Computed values

Mo (110), bare, MoO2Cl2 adsorbed on a full inhibitor layer of (dimethylamino)trimethylsilane (bound by SiMe3(NMe2) → SiC5H14N* + ½ H2; 2.0 per nm²), 1.54 nm² cell by r2SCAN+rVV10 -> minimum O(molecule)–Mo(surface) distance 2.01 Å, vertical position of the precursor's Mo atom relative to the topmost non-hydrogen atom of the unperturbed layer, positive above -1.0 Å, Bader charge of the adsorbate -0.99 e